Calculated properties

Crystal  Symmetry  Theory  Bulk modulus B [GPa]
Mg$_{4}$ZnS$_{5}$  I$\bar{4}$  r2SCAN  63
Pr$_{4}$Ni$_{3}$Zn  Pmm2  r2SCAN  59
Hf$_{5}$CuPb$_{3}$  P6$_{3}$/mcm  r2SCAN  117
Sc$_{2}$TiRe$_{3}$  R$\bar{3}$m  r2SCAN  192